vdW-DF2 predicts that fluorine (space group R-3m, rhombohedral) has a theoretical energy band gap of 1.7 eV.
DFT (LDA) gives Se3Si2 (space group P-31m, trigonal) (on the lattice of Si2Te3) a theoretical energy band gap of 0.0 eV.
In the lab, unstrained VB2 (P6/mmm) shows a band gap of 0 eV (a metal, no gap). vdW-DF-cx+SOC gives AlB2-type vanadium diboride (space group P6/mmm, hexagonal) (on the lattice of MnB2) a theoretical energy band gap of 0.0 eV.
DFT-PBEsol gives BIn5N5Sb (space group Cm, monoclinic) a theoretical energy band gap of 0.0 eV.
DFT-HSE06 gives Hg2PbS2Se (space group C2, monoclinic) (on the lattice of CdHg2S2Se) a theoretical energy band gap of 1.4 eV.
PBE0 predicts that Ga2Mg3P4 (space group C2/c, monoclinic) (at 6 GPa) has a theoretical energy band gap of 1.9 eV.
DFT-r2SCAN predicts that BaCaO6Ta2 (space group P4/mmm, tetragonal) (on the lattice of BaSrTa2O6) has a theoretical energy band gap of 0.0 eV.
r²SCAN+D3(BJ) gives As4BiSb3Te4 (space group Cm, monoclinic) a theoretical energy band gap of 0.0 eV.